Calculated properties

1. clean MgO(100) slab, Hf atom (bonded to 4 N, and to O of the surface) of intact adsorbed Hf(NMe2)4, coverage 0.71 per nm²: r²SCAN ΔSCF on r²SCAN+rVV10 geometries (remark: not checked against measurements; less sure for a transition metal in a compound) core-level Hf 4f7/2 binding-energy shift (relative to Hf bonded to 4 N in gaseous Hf(NMe2)4) -0.13 eV, initial-state part of the Hf 4f7/2 shift (relative to Hf bonded to 4 N in gaseous Hf(NMe2)4) 0.71 eV, final-state (screening) part of the Hf 4f7/2 shift (relative to Hf bonded to 4 N in gaseous Hf(NMe2)4) -0.84 eV
2. hydroxylated monoclinic HfO2(-111) surface (2.3 terminal OH/nm², 2.3 bridging OH/nm²), surface Hf atom (bonded to 6 O, and to Cl of the adsorbate; 1.6 Å below the adsorbate-free surface's top heavy atom) beside the adsorbed product of the step O-H* + HfCp2Cl2 → O-Hf(C5H5)2Cl* + HCl, coverage 0.76 per nm²: PBEsol ΔSCF on r²SCAN+rVV10 geometries (remark: its lab check passed, but had no case like this; the product may have lower forms; less sure for a transition metal in a compound) core-level Hf 4f7/2 binding-energy shift (relative to the substrate's own line) 0.23 eV
3. clean TiN(100) slab, Hf atom (in C9H24HfN3; bonded to 3 N, and to N of the surface) of the adsorbed product of the step Hf(NEtMe)4 → Hf(NEtMe)3* + NEtMe*, coverage 0.86 per nm²: r²SCAN ΔSCF on r²SCAN+rVV10 geometries (remark: not checked against measurements; the product may have lower forms; less sure for a transition metal in a compound) core-level Hf 4f7/2 binding-energy shift (relative to Hf bonded to 4 N in gaseous Hf(NEtMe)4, after adding the adsorbate-free surface's work function) -1.66 eV, initial-state part of the Hf 4f7/2 shift (relative to Hf bonded to 4 N in gaseous Hf(NEtMe)4, after adding the adsorbate-free surface's work function) 0.87 eV, final-state (screening) part of the Hf 4f7/2 shift (relative to Hf bonded to 4 N in gaseous Hf(NEtMe)4, after adding the adsorbate-free surface's work function) -2.53 eV
4. Si(111) slab with every first-layer Si singly terminated by F, Hf atom (in Cl3Hf; bonded to 3 Cl, and to 2 F of the surface) of reacted HfCl4 (split into Cl3FHf (with F from the slab, on F) and Cl (on Si)), coverage 0.87 per nm²: r²SCAN ΔSCF on r²SCAN+rVV10 geometries (remark: not checked against measurements; an idealized termination; other products may be lower; less sure for a transition metal in a compound) core-level Hf 4f7/2 binding-energy shift (relative to Hf bonded to 4 Cl in gaseous HfCl4) -0.62 eV, initial-state part of the Hf 4f7/2 shift (relative to Hf bonded to 4 Cl in gaseous HfCl4) 0.37 eV, final-state (screening) part of the Hf 4f7/2 shift (relative to Hf bonded to 4 Cl in gaseous HfCl4) -0.99 eV
5. O-precovered Ru(0001) (0.25 ML, hcp sites, 2×2), Hf atom (bonded to H and 12 C) of intact adsorbed HfCp2Me2, coverage 0.99 per nm²: PBEsol ΔSCF on r²SCAN+rVV10 geometries (remark: not checked against measurements; at best metastable, as a reacted form is lower; less sure for a transition metal in a compound) core-level Hf 4f7/2 binding-energy shift (relative to Hf bonded to 12 C in gaseous HfCp2Me2, after adding the adsorbate-free surface's work function) 0.17 eV
6. CH3-terminated amorphous SiO2 (4.1 Si-CH3 nm⁻²), Hf atom (in a molecule with no bond to the surface; bonded to O and 11 C) of intact adsorbed Hf(MeCp)2Me(OMe), coverage 0.69 per nm²: r²SCAN ΔSCF on r²SCAN+rVV10 geometries (remark: not checked against measurements; one small patch, and a learned potential made the glass; less sure for a transition metal in a compound) core-level Hf 4f7/2 binding-energy shift (relative to Hf bonded to O and 11 C in gaseous Hf(MeCp)2Me(OMe)) -0.75 eV, initial-state part of the Hf 4f7/2 shift (relative to Hf bonded to O and 11 C in gaseous Hf(MeCp)2Me(OMe)) -0.20 eV, final-state (screening) part of the Hf 4f7/2 shift (relative to Hf bonded to O and 11 C in gaseous Hf(MeCp)2Me(OMe)) -0.55 eV
7. amorphous InGaZnO4 surface with OH at an areal density of 6.9 nm⁻², Hf atom (bonded to 4 N, and to O of the surface) of intact adsorbed Hf(NMe2)4, coverage 0.86 per nm²: r²SCAN ΔSCF on r²SCAN+rVV10 geometries (remark: not checked against measurements; one small patch, and a learned potential made the glass; the surface is metastable, as it has a lower form; less sure for a transition metal in a compound) core-level Hf 4f7/2 binding-energy shift (relative to Hf bonded to 4 N in gaseous Hf(NMe2)4) 0.04 eV, initial-state part of the Hf 4f7/2 shift (relative to Hf bonded to 4 N in gaseous Hf(NMe2)4) 0.91 eV, final-state (screening) part of the Hf 4f7/2 shift (relative to Hf bonded to 4 N in gaseous Hf(NMe2)4) -0.87 eV
8. clean RuAl(110) slab, Hf atom (in C11H22HfN3; bonded to 3 N and C, and to Ru and Al of the surface) of reacted HfCp(NMe2)3 (split into C11H22HfN3 (on Al and Ru) and H (on Ru)), coverage 1.00 per nm²: PBEsol ΔSCF on r²SCAN+rVV10 geometries (remark: not checked against measurements; other products may be lower; less sure for a transition metal in a compound) core-level Hf 4f7/2 binding-energy shift (relative to Hf bonded to 3 N and 5 C in gaseous HfCp(NMe2)3, after adding the adsorbate-free surface's work function) -0.39 eV
9. bare Cu(111) slab, Hf atom (bonded to 4 Br, and to 3 Cu of the surface) of intact adsorbed HfBr4, coverage 1.14 per nm²: RPBE ΔSCF on r²SCAN+rVV10 geometries (remark: not checked against measurements; less sure for a transition metal in a compound) core-level Hf 4f7/2 binding-energy shift (relative to Hf bonded to 4 Br in gaseous HfBr4, after adding the adsorbate-free surface's work function) -3.09 eV
10. amorphous Al2O3 surface with OH at an areal density of 7.2 nm⁻², Hf atom (bonded to 4 Cl, and to 3 O of the surface) of intact adsorbed HfCl4, coverage 0.90 per nm²: PBEsol ΔSCF on r²SCAN+rVV10 geometries (remark: not checked against measurements; one small patch, and a learned potential made the glass; the surface is metastable, as it has a lower form; a bond of the surface opens; less sure for a transition metal in a compound) core-level Hf 4f7/2 binding-energy shift (relative to Hf bonded to 4 Cl in gaseous HfCl4) -1.95 eV
11. amorphous Si3N4 with 4.3 NH2 and 4.3 NH per nm², Hf atom (bonded to 4 Br, and to 2 N of the surface) of intact adsorbed HfBr4, coverage 0.86 per nm²: PBEsol ΔSCF on r²SCAN+rVV10 geometries (remark: not checked against measurements; one small patch, and a learned potential made the glass; the surface is metastable, as it has a lower form; at best metastable, as a reacted form is lower; less sure, as electrons probably drifted into a level that the hole pulls down; less sure for a transition metal in a compound) core-level Hf 4f7/2 binding-energy shift (relative to Hf bonded to 4 Br in gaseous HfBr4) -2.80 eV
12. H-terminated Si0.5Ge0.5(100)-(2×1) (one H per dimer atom), Hf atom (in C4H12HfO4; bonded to 4 O, and to Ge of the surface) of reacted Hf(OMe)4 (inserted into a surface Ge-Si bond), coverage 0.82 per nm²: PBEsol ΔSCF on r²SCAN+rVV10 geometries (remark: not checked against measurements; one random arrangement of the alloy; other products may be lower; less sure for a transition metal in a compound) core-level Hf 4f7/2 binding-energy shift (relative to Hf bonded to 4 O in gaseous Hf(OMe)4) -0.69 eV
13. bare Ir(111) slab, Hf atom (in C6H18HfN3; bonded to 3 N, and to 3 Ir of the surface) of the adsorbed product of the step Hf(NMe2)4 → Hf(NMe2)3* + NMe2*, coverage 0.98 per nm²: r²SCAN ΔSCF on r²SCAN+rVV10 geometries (remark: not checked against measurements; the product may have lower forms; less sure for a transition metal in a compound) core-level Hf 4f7/2 binding-energy shift (relative to Hf bonded to 4 N in gaseous Hf(NMe2)4, after adding the adsorbate-free surface's work function) 0.40 eV, initial-state part of the Hf 4f7/2 shift (relative to Hf bonded to 4 N in gaseous Hf(NMe2)4, after adding the adsorbate-free surface's work function) 2.71 eV, final-state (screening) part of the Hf 4f7/2 shift (relative to Hf bonded to 4 N in gaseous Hf(NMe2)4, after adding the adsorbate-free surface's work function) -2.31 eV
14. pristine (-111) facet of m-ZrO2, Hf atom (bonded to 4 N, and to 2 O of the surface) of intact adsorbed Hf(NMe2)4, coverage 0.75 per nm²: HSE06 ΔSCF on r²SCAN+rVV10 geometries (remark: not checked against measurements; less sure for a transition metal in a compound) core-level Hf 4f7/2 binding-energy shift (relative to Hf bonded to 4 N in gaseous Hf(NMe2)4) 0.21 eV
15. bare wurtzite ZnO(10-10) surface, Hf atom (in Cl3Hf; bonded to 3 Cl, and to 2 O of the surface) of the adsorbed product of the step HfCl4 → HfCl3* + Cl*, coverage 0.75 per nm²: HSE06 ΔSCF on r²SCAN+rVV10 geometries (remark: not checked against measurements; the product may have lower forms; less sure, as electrons probably drifted into a level that the hole pulls down; less sure for a transition metal in a compound) core-level Hf 4f7/2 binding-energy shift (relative to Hf bonded to 4 Cl in gaseous HfCl4) -1.55 eV
16. clean Si-Co-Si trilayer-terminated CoSi2(111), Hf atom (bonded to 3 N and 5 C) of intact adsorbed HfCp(NMe2)3, coverage 0.91 per nm²: RPBE ΔSCF on r²SCAN+rVV10 geometries (remark: not checked against measurements; less sure for a transition metal in a compound) core-level Hf 4f7/2 binding-energy shift (relative to Hf bonded to 3 N and 5 C in gaseous HfCp(NMe2)3, after adding the adsorbate-free surface's work function) 1.24 eV